Computed values

When tetragonal Tb-Pd-In compound Tb2Pd2In (space group P4/mbm, #127) is calculated with r²SCAN (remark: metallic, and in good metals electrons carry most of the heat), the electronic thermal conductivity LσT at 300 K (Wiedemann–Franz) is 21 W m⁻¹ K⁻¹, the B/G is 2.64, the compressional wave velocity is 3.79 km s⁻¹, the speed of sound (transverse waves) is 1.90 km s⁻¹, the Debye sound velocity v_D is 2.13 km s⁻¹, the θ_D is 227 K and the minimum lattice contribution to the thermal conductivity is 0.54 W m⁻¹ K⁻¹.
We ran r²SCAN on orthorhombic La-Mg-Rh compound LaMg5Rh2 (space group Immm, #71) and found that its unscreened Drude ħω_p is 4.48 eV, its smallest principal Drude plasma energy ħω_p is 4.28 eV, its lowest plasmon energy ħω_pl is 12.32 eV, its localised surface plasmon Q factor (−ε_1/ε_2) for 633 nm light is 0.84, its percentage of solar radiation absorbed by an opaque slab is 31 % and its light transmittance τ_v of a 10 nm layer is 34 %.
We ran r²SCAN on tetragonal LaCaON (space group P4/mmm, #123) and found that its ∂E_g/∂p is -40.4 meV/GPa, its calculated slope of E_g versus the natural logarithm of volume is 4.90 eV, its calculated a_V (lowest direct gap) is 4.98 eV and its bulk modulus −V(∂P/∂V) is 121 GPa.
When orthorhombic Y-Ni-Sn compound YNiSn2 (space group Immm, #71) is calculated with r²SCAN, the V/N is 21.6 Å³/atom.